Calculated properties

formula; space group; case; theory; result
Sr4NiO5; Pmmm; -; r2SCAN+U; "volumetric mass density 5.27 g cm⁻³; formation energy ΔEcp relative to the most competing phases 52 meV/atom"
FeRhAl2; P4/mmm; NSP calculation; r2SCAN; volume per atom 12.3 A^3/atom
CaMgO2; Pmmn; -; r2SCAN; formation enthalpy -3.02 eV atom⁻¹
CuZn9O10; P1; -; r2SCAN+U+rVV10; volume per atom 11.7 A^3/atom